Computed values

[r2SCAN meta-GGA] ZrSi2 (Cmcm), (010) surface, ending in Si over Zr: work function φ = 4.21 eV [observed: ZrSi2 (Cmcm): work function = 3.9 eV]
[r2SCAN meta-GGA] TiRh₄Zn₂Al(101) surface (P4/mmm, No. 123), outermost layer half a layer of Rh, subsurface TiAl: work function φ = 4.30 eV
[r2SCAN meta-GGA] ZrTa₄Nb₅(001) surface (P4/mmm, No. 123), outermost layer Zr, subsurface Nb: work function φ = 3.35 eV
[r2SCAN meta-GGA] YHfRu₂(001) surface (P4/mmm, No. 123), outermost layer half a layer of Y, subsurface Ru: work function φ = 2.53 eV
[r2SCAN meta-GGA] YCo₃P₂(011) surface (Pmmn, No. 59), outermost layer CoP, subsurface Co: work function φ = 4.18 eV
[r2SCAN meta-GGA] Ta₅Nb₄Fe(001) surface (P4/mmm, No. 123), outermost layer Ta, subsurface Nb, Ta and Fe: work function φ = 3.68 eV
[r2SCAN meta-GGA] YRu₂RhB₂(110) surface (Cmmm, No. 65), outermost layer B, subsurface RuRh: work function φ = 5.28 eV
[r2SCAN meta-GGA] Zr₂Ni₇(010) surface (C2/m, No. 12), outermost layer Zr₂Ni, subsurface 2 Ni: work function φ = 3.87 eV